r2SCAN+rVV10 with HSE06 band edges predicts that I4/mmm Ba4As2O(001) on P-4m2 InGaP2(001) [zincblende (100)] has a hole barrier from the film into the substrate of 0.789 eV and an electron barrier from the substrate into the film of 0.141 eV. r2SCAN+rVV10 with HSE06 band edges predicts that the TiSi2-type RuAl₂(111)/hexagonal MoSe₂(0001) heterojunction has a hole barrier from the film into the substrate of 1.26 eV and an electron barrier from the substrate into the film of 0.457 eV. r2SCAN+rVV10 with HSE06 band edges gives the tetragonal HfO₂(100)/hexagonal AlN(112̄0) heterojunction a hole barrier from the film into the substrate of -1.63 eV and an electron barrier from the substrate into the film of -0.973 eV. r2SCAN+rVV10 with HSE06 band edges predicts that the monoclinic Zn₂V₂O₇(021)/tetragonal Si₃Ge(112) [diamond structure (110)] heterojunction has a hole barrier from the film into the substrate of -3.15 eV and an electron barrier from the substrate into the film of -0.528 eV. r2SCAN+rVV10 with HSE06 band edges gives the rhombohedral CdCN₂(112̄0)/cubic CdTe(110) heterojunction a hole barrier from the film into the substrate of -0.586 eV and an electron barrier from the substrate into the film of 1.72 eV. r2SCAN+rVV10 with HSE06 band edges predicts that the orthorhombic Si₂N₂O(110)/trigonal La₂O₂S(0001) heterojunction has a hole barrier from the film into the substrate of -0.0762 eV and an electron barrier from the substrate into the film of 2.49 eV. r2SCAN+rVV10 with HSE06 band edges predicts that the cubic La₂Hf₂O₇(110)/monoclinic LaTaO₄(100) heterojunction, fit 2 has a hole barrier from the film into the substrate of -0.0672 eV and an electron barrier from the substrate into the film of 0.838 eV. r2SCAN+rVV10 with HSE06 band edges predicts that F-43m SiC(110) on Fm-3m SrS(100), fit 2 has a hole barrier from the film into the substrate of 0.527 eV and an electron barrier from the substrate into the film of -0.665 eV.